Computed values

At the r²SCAN+rVV10 level, BiOS (space group P2, no. 3) shows a cell volume per atom of 19.6 Å³/atom.

According to DD-r²SCANH with spin-orbit coupling, zinc aluminum selenide (space group P-42c, no. 112) has a lowest direct band-to-band transition energy minus band gap in DD-r2SCANH of 0.07 eV.

According to r2SCAN, the (2 -1 0) surface of VTi6O12 (space group P1, no. 1) has a vacuum work function of 4.02 eV.

According to HSE06, Y3GdCOCl4 (space group P3m1, no. 156) has a calculated VBM–CBM gap of 0.17 eV.